Within PBEsol, LiSSeY in Cmm2, orthorhombic is found to have a mean electron effective mass of 0.46 electron masses.